DFT results

1. gaseous In(C5Me5)Me, name: methyl(pentamethylcyclopentadienyl)indium: ωB97M-V//ωB97X-D3(BJ) (remark: a structure keeps a stray imaginary mode) C 2p share of the extra electron's orbital in the rearranged anion 36 %, In 5s share of the extra electron's orbital in the rearranged anion 32 %, In 5p share of the extra electron's orbital in the rearranged anion 21 %, C 2s share of the extra electron's orbital in the rearranged anion 5 %, root-mean-square radius of the extra electron's orbital in the rearranged anion 2.3 Å